{"formula": "monoclinic HfO2", "sg": "P21/c", "case": "interstitial Ta, charge 0, spin 1/2, about C1 symmetry", "xc": "PBEsol on HSE06 geometries", "total hafnium spin population [electrons]": 0.36, "total oxygen spin population [electrons]": 0.29, "total tantalum spin population [electrons]": 0.35}
{"formula": "4H-SiC", "case": "Au_Si center, Wyckoff 2b site, 4-fold coordinated by C, mean neighbour distance 1.89 Å", "xc": "r2SCAN with HSE06 band edges", "most positive thermodynamically stable charge state [e]": 2, "lower end of the stable charge-state range [e]": -3}
{"formula": "amorphous InGaZnO4", "case": "O atom (bonded to 1 In, 1 Ga and 2 Zn; to 1 In and 2 Zn without the defect; 3.66 Å from the defect) at interstitial H (charge -1; as a hydroxyl; nearest metals Zn at 2.6 Å, Zn at 2.7 Å, In at 2.7 Å, Ga at 3.1 Å and Ga at 3.3 Å)", "xc": "HSE06 on r2SCAN geometries", "remark": "such values missed their lab check; a learned potential made the glass; metals trap two of the electrons, and in HSE06 such forms are almost never as stable as charge +1; includes a lasting rearrangement of the glass", "C_Q(¹⁷O) [MHz]": -2.38}
{"formula": "gas-phase dissociative ionization e⁻ + ZnCl(OPh) → Zn(OPh)⁺ + Cl + 2 e⁻", "xc": "PBE0-D3(BJ)//ωB97X-D3(BJ)", "remark": "not checked against measurements; a ground state's spin is unsure", "Eth (thermochemical, 0 K) [eV]": 11.83}
{"formula": "O at the Mo(110)/TaN(0001) coincidence interface with N-terminated WC-type TaN", "case": "1.05 nm² of interface per solute atom, surface cell ratio 15:14, relative rotation 0.4°, residual TaN strain 1.4% / -0.7%", "xc": "DFT (PBEsol)", "remark": "the same calculation in r2SCAN missed its lab check; an idealized interface, with no sites tried inside the TaN; the fracture surfaces are metastable", "Rice-Wang embrittlement energy per solute atom, signed negative for embrittlers and positive for cohesion enhancers, solute ending up on the TaN fracture surface [eV]": -0.91}
{"formula": "CoAs2", "sg": "Pnnm", "case": "r2SCAN structure, axes c < a < b", "xc": "DFT (PBEsol)", "average carrier speed at the Fermi level [×10⁵ m/s]": 4.27}
{"formula": "ZrHfO4", "sg": "P-1, #2", "case": "Cu_Zr center, chemically ordered alloy", "xc": "DD-RSH-CAM", "remark": "less sure for a partly filled d or f shell; the carriers may be the host's own; a charge may not be stable; this method missed its lab check", "(+/3+) thermodynamic transition level above the valence band edge [eV]": 1.09, "(+/3+) thermodynamic transition level below the conduction band edge [eV]": 5.43}
{"formula": "amorphous Al2O3 with 7.2 OH per 100 Å² of surface", "case": "reaction MoCl5 → MoCl4* + Cl* at a full inhibitor layer of acetic acid (bound by AcOH + OH* → C2H3O2* + H2O; 5.4 per nm²), less one molecule per cell,, A = 1.11 nm², P = 10 Pa", "xc": "transition-state theory on rev-vdW-DF2//r2SCAN+rVV10", "remark": "not checked against measurements; a structure isn't fully relaxed; from a constrained structure, not a true saddle; one patch of a glass that a learned potential made; the reference layer relaxed to a lower form; the slab has a lower form; with estimated vibrations", "log10 of the first-order rate constant for reaction of the adsorbed species, in s⁻¹, at 400 °C": -6.6}
{"formula": "the reaction Me-amd* + O* → CH3NC(CH3)NCH2* + OH* on Ir(111)", "case": "Me-amd: N,N'-dimethylacetamidinate", "xc": "r2SCAN+rVV10//rev-vdW-DF2", "remark": "the same calculation in rev-vdW-DF2 missed its lab check", "Ea relative to separately adsorbed reactants [eV]": 1.33}
{"formula": "diamond cubic Si", "sg": "Fd-3m", "case": "vacancy of Si next to interstitial F, charge 0, spin 1/2, about Cs symmetry, nucleus: Si with 4 Si at 2.35 to 2.36 Å, 3.74 Å from the atom with the most spin, mean of 2 alike", "xc": "r2SCAN on HSE06 geometries", "remark": "the isotropic part lacks core polarization", "²⁹Si isotropic hyperfine coupling constant [MHz]": -33.8, "²⁹Si dipolar hyperfine coupling T (A∥ = a_iso + 2T) [MHz]": -3.79}
{"formula": "reaction Ru(tmm)(CO)2* → Ru(CO)2* + tmm* on Al-terminated RuAl(100)", "case": "tmm: trimethylenemethane", "xc": "harmonic transition-state theory on optB88-vdW//rev-vdW-DF2", "remark": "the same calculation in rev-vdW-DF2 missed its lab check on barriers", "log10 of the reverse rate constant in s⁻¹ at 300 °C, per site at unit coverages": 7.2}
{"formula": "gas-phase dissociative ionization e⁻ + TaO(OMe)2 → TaO(OMe)⁺ + OCH3 + 2 e⁻", "xc": "B2GP-PLYP-D3(BJ)//ωB97X-D3(BJ)", "remark": "not checked against measurements", "Eth (thermochemical, 0 K) [eV]": 12.23}